Computed values

According to r²SCAN, an O atom (bonded to 1 In and 3 Ga; to 1 In and 2 Ga without the defect; 2.57 Å from the defect) at interstitial H (charge -1; as H on metal; nearest metals Ga at 1.5 Å, Ga at 2.3 Å, Ga at 2.9 Å, Ga at 3.3 Å and In at 3.4 Å) in amorphous In-Ga-O with In:Ga = 1:5 (remark: such values missed their lab check; a learned potential made the glass; usually not the lowest form at this charge) has a quadrupole coupling C_Q of ¹⁷O of 4.48 MHz and a field-gradient asymmetry η of 0.08. According to HSE06 on r2SCAN geometries, an O atom (bonded to 1 In and 2 Ga; to 2 In and 1 Ga without the defect; 2.82 Å from the defect) at interstitial H (charge -1; as a hydroxyl; nearest metals Ga at 2.3 Å, Ga at 2.4 Å, In at 2.7 Å, In at 2.8 Å and In at 3.0 Å) in non-crystalline In–Ga–Zn oxide with [In]:[Ga]:[Zn] = 2:3:1 (remark: such values missed their lab check; a learned potential made the glass; metals trap two of the electrons, and in HSE06 such forms are almost never as stable as charge +1; includes a lasting rearrangement of the glass) has a quadrupole coupling C_Q of ¹⁷O of 5.36 MHz. According to r²SCAN, an O atom (bonded to 1 Ga and 2 Zn at 1.83 to 1.99 Å) in amorphous Ga-Zn-O with Ga:Zn = 5:1 (quenched, defect-free, sample ID 3) (remark: such values missed their lab check; a learned potential made the glass) has a quadrupole coupling C_Q of ¹⁷O of 5.75 MHz and a field-gradient asymmetry η of 0.45. According to r²SCAN, an O atom (bonded to 1 Ga and 2 Zn; 2.83 Å from the defect) at an O vacancy holding one H (charge +1; as H on metal; the missing O was bonded to 1 In and 2 Ga; nearest metals Ga at 1.6 Å, Ga at 2.8 Å, In at 2.8 Å, In at 2.9 Å and Zn at 3.2 Å) in non-crystalline In–Ga–Zn oxide with [In]:[Ga]:[Zn] = 1:2:1 (remark: such values missed their lab check; a learned potential made the glass) has a quadrupole coupling C_Q of ¹⁷O of 4.53 MHz and a field-gradient asymmetry η of 0.86. At the r²SCAN level, an O atom (bonded to 4 In; 3.80 Å from the defect) at an O vacancy holding one H (charge -1; as H on metal; the missing O was bonded to 2 In and 2 Zn; nearest metals Zn at 1.8 Å, In at 1.8 Å, Zn at 2.3 Å, In at 2.3 Å and Zn at 3.3 Å) in amorphous In-Zn-O with In:Zn = 2:1 (remark: such values missed their lab check; a learned potential made the glass; the structure isn't a minimum in HSE06; it may ionize in a larger cell; metals trap two of the electrons, and in HSE06 such forms are almost never as stable as charge +1) shows a quadrupole coupling C_Q of ¹⁷O of -1.70 MHz and a field-gradient asymmetry η of 0.88. At the HSE06 on r2SCAN geometries level, an O atom (bonded to 1 In and 2 Ga; 2.64 Å from the defect) at an O vacancy with one H 2.4 Å away (charge -1; as H on metal; the missing O was bonded to 1 In, 1 Ga and 2 Zn; the metals nearest to the vacant site are In at 1.7 Å, In at 1.9 Å, Ga at 2.5 Å, In at 2.5 Å and In at 3.4 Å) in non-crystalline In–Ga–Zn oxide with [In]:[Ga]:[Zn] = 3:2:1 (remark: such values missed their lab check; a learned potential made the glass; it may ionize in a larger cell; metals trap two of the electrons, and in HSE06 such forms are almost never as stable as charge +1) shows a quadrupole coupling C_Q of ¹⁷O of -6.17 MHz. According to r²SCAN, an O atom (bonded to 2 In, 1 Ga and 1 Zn; 2.64 Å from the defect) at an O vacancy holding one H (charge +1; as H on metal; the missing O was bonded to 2 In and 1 Ga; nearest metals In at 2.1 Å, In at 2.3 Å, Ga at 2.7 Å, Zn at 3.0 Å and Ga at 3.2 Å) in non-crystalline In–Ga–Zn oxide with [In]:[Ga]:[Zn] = 2:1:3 (remark: such values missed their lab check; a learned potential made the glass; includes a lasting rearrangement of the glass) has a quadrupole coupling C_Q of ¹⁷O of -3.28 MHz and a field-gradient asymmetry η of 0.32. At the LAK on r2SCAN geometries level, an O atom (bonded to 1 Ga and 3 Zn; 3.26 Å from the defect) at interstitial H (charge -1; as H on metal; nearest metals Zn at 1.6 Å, Ga at 2.9 Å, Zn at 3.0 Å, Zn at 3.2 Å and Ga at 3.4 Å) in amorphous Ga-Zn-O with Ga:Zn = 1:2 (remark: such values missed their lab check; a learned potential made the glass; usually not the lowest form at this charge) shows a quadrupole coupling C_Q of ¹⁷O of 2.89 MHz. At the LAK on r2SCAN geometries level, an O atom (bonded to 2 In and 1 Ga; 3.80 Å from the defect) at an O vacancy holding two H (charge 0; as two H on metals; the missing O was bonded to 3 In; nearest metals In at 2.1 Å, In at 2.2 Å, In at 2.2 Å, In at 3.0 Å and In at 3.4 Å) in non-crystalline In–Ga–Zn oxide with [In]:[Ga]:[Zn] = 4:1:1 (remark: such values missed their lab check; a learned potential made the glass) shows a quadrupole coupling C_Q of ¹⁷O of 4.00 MHz. At the HSE06 on r2SCAN geometries level, an O atom (bonded to 1 In and 3 Zn at 1.93 to 2.19 Å) in amorphous In-Zn-O with In:Zn = 1:1 (quenched, defect-free, sample ID 5) (remark: such values missed their lab check; a learned potential made the glass) shows a quadrupole coupling C_Q of ¹⁷O of 2.49 MHz. At the HSE06 on r2SCAN geometries level, an O atom (bonded to 3 In; 3.49 Å from the defect) at an O vacancy (charge 0; the missing O was bonded to 4 In; nearest metals In at 1.5 Å, In at 1.9 Å, In at 2.4 Å, In at 2.6 Å and In at 3.7 Å) in amorphous In-Ga-Zn oxide (In:Ga:Zn = 10:1:1) (remark: such values missed their lab check; a learned potential made the glass; includes a lasting rearrangement of the glass) shows a quadrupole coupling C_Q of ¹⁷O of 5.63 MHz. According to r²SCAN, an O atom (bonded to 2 Ga and 1 Zn; 3.08 Å from the defect) at an O vacancy holding one H (charge +1; as H on metal; the missing O was bonded to 2 Ga and 1 Zn; nearest metals Ga at 1.9 Å, Zn at 2.0 Å, Ga at 2.5 Å, Ga at 2.5 Å and Zn at 3.5 Å) in amorphous Ga-Zn-O with Ga:Zn = 2:1 (remark: such values missed their lab check; a learned potential made the glass; includes a lasting rearrangement of the glass) has a quadrupole coupling C_Q of ¹⁷O of 5.59 MHz and a field-gradient asymmetry η of 0.24.